At the PBEsol+SOC level, Pt<sub>7</sub>Co intermetallic (Fm-3m) shows an electronic density of states near the Fermi level (within about 0.2 eV) of 1.529 states/eV per atom, a largest single-site spin moment (m<sub>max</sub>) of 2.015 Bohr magnetons and a maximum magnitude of the site-projected orbital moment of 0.045 Bohr magnetons.
According to PBEsol, indium palladium telluride (InPd<sub>6</sub>Te) (P4/mmm) (under uniaxial strain of +1% in the [110] direction) has an electronic density of states near the Fermi level (within about 0.2 eV) of 0.529 states/eV per atom, an energy relative to the unstrained structure of 0.634 meV atom⁻¹ and a σ<sub>uniaxial</sub> (tensile > 0) of 1.325 GPa.
According to r2SCAN, Cu<sub>2</sub>AgAsSe<sub>4</sub> (I-42m) has an electronic density of states near the Fermi level (within about 0.2 eV) of 0.084 states/eV per atom, a G<sub>VRH</sub> of 20.17 GPa, a Young's modulus (Voigt–Reuss–Hill average) of 54.67 GPa, an elastic tensor component C<sub>11</sub> of 82.15 GPa, an elastic tensor component C<sub>12</sub> of 56.67 GPa and an elastic tensor component C<sub>13</sub> of 54.27 GPa.
At the HISS level, niobium chromium aluminum carbide (NbCr<sub>3</sub>Al<sub>2</sub>C<sub>2</sub>) (P3m1) (-3% (0001) biaxial strain, out-of-plane dimension fixed) (remark: doubtful: the average over energy may be far from the value at the Fermi level itself, and can even change the other way) shows an electronic density of states near the Fermi level (within about 0.2 eV) of 0.245 states/eV per atom.
At the r2SCAN level, Ag<sub>4</sub>In<sub>3</sub> intermetallic (I4/mmm) (remark: doubtful) shows an electronic density of states near the Fermi level (within about 0.2 eV) of 0.262 states/eV per atom.
According to r2SCAN, Pd<sub>7</sub>Cu intermetallic (Fm-3m) has an electronic density of states near the Fermi level (within about 0.2 eV) of 1.564 states/eV per atom, a G<sub>VRH</sub> of 47.24 GPa, a Young's modulus (Voigt–Reuss–Hill average) of 130.4 GPa, an elastic tensor component C<sub>11</sub> of 218.2 GPa, an elastic tensor component C<sub>12</sub> of 163.4 GPa and an elastic tensor component C<sub>44</sub> of 68.00 GPa.
According to LDA, CuZn7 (Fm-3m) has an electronic density of states near the Fermi level (within about 0.2 eV) of 0.297 states/eV per atom.
According to LDA, CrIr<sub>3</sub> intermetallic (P6<sub>3</sub>/mmc) ([0001] axis strained by +2.25%, remaining dimensions unchanged) has an electronic density of states near the Fermi level (within about 0.2 eV) of 0.875 states/eV per atom and a largest single-site spin moment (m<sub>max</sub>) of 0.000 Bohr magnetons.